Calculated properties

We ran r²SCAN on the (01-15) surface plane of Ca2F2MgSe2 (R-3m) and found that its ionization potential is 4.99 eV.
When lutetium tungsten carbide (LuWC2) (Fd-3m) is calculated with r²SCAN, the shear modulus is 194 GPa and the Young's modulus is 465 GPa.
We ran r²SCAN on Mg12Zn7Al2 (P3) and found that its density is 3.44 g/cm³, its energy above competing phases is 29 meV/atom, its cohesive energy is 1.87 eV/atom and its states at Fermi level is 0.30 per eV per atom.
When C2CsO4Rb (Pmc21) is calculated with r²SCAN+rVV10, the energy of formation is -1.70 eV per atom.